Calculated properties

r2SCAN+U, scaled to measurement gives Lu₃Mg₂GaGe₂O₁₂ (I4₁/acd, no. 142) a Mn²⁺ emission energy (r2SCAN+U) of 1.69 eV.

r2SCAN+U, scaled to measurement gives Mg₂HgS₂Br₂ (C2/m, no. 12) a Mn²⁺ emission energy (r2SCAN+U) of 1.72 eV.